First-principles data

WC run on lanthanum tantalate (LaTaO₄) in P4̄m2, #115 (remark: doubtful: it includes the strain energy of another functional's geometry) finished: formation energy = -3.1 eV per atom
GGA-PBE run on Ga₂InN₃ in Cm, #8 finished: volume = 13 Å³ per atom